Simulation summary

Calculations on polar o-HfO2 with 6.25% of the cations replaced by Lu and 1.56% of the O sites left vacant as compensation (single-domain (111) epitaxial film at -2% in-plane biaxial strain, single Hf30Lu2O63 SQS, 1 ∥ long axis, 3 ∥ polarization defined relative to the fluorite phase) with r²SCAN+rVV10 yield a clamped-ion piezoelectric constant e33 of 0.59 C/m², an e33 (internal-strain contribution) of -2.16 C/m² and a C33 at fixed internal atomic coordinates of 469 GPa.